Computed values

Q: What does r2SCAN+D3(BJ) give for KBa₂BiO₅ in Immm, No. 71 (remark: doubtful: it includes the strain energy of another functional's geometry)?
A: The energy of formation is -2.10 eV per atom.

Task: estimate the HSE06 result for TiIn₃ in I4/mmm, No. 139.
Answer: energy of formation -0.08 eV per atom

Q: What does mBEEF give for MgNb₂Rh₃ in P4/mmm, No. 123?
A: The energy of formation is -0.54 eV per atom.

Q: What does PBEsol give for Au₂GeS₃ in Cmc2₁, No. 36?
A: The energy of formation is -0.15 eV per atom.

Q: What does LDA give for ordered In₀.₂₅Al₀.₅Ga₀.₂₅As₀.₂₅Sb₀.₇₅ in Pm, No. 6 (remark: doubtful: it includes the strain energy of another functional's geometry)?
A: The energy of formation is -0.16 eV per atom.

Task: estimate the PBEsol result for Sc₂NbAlC in P4/mmm, No. 123.
Answer: energy of formation -0.50 eV per atom

Task: estimate the r²SCAN result for W8Al3B in P422.
Answer: energy of formation 0.11 eV per atom

Q: What does r2SCAN+D3(BJ)-ATM give for CsKAgSb in P2₁/m, No. 11 (remark: doubtful: it includes the strain energy of another functional's geometry)?
A: The energy of formation is -0.50 eV per atom.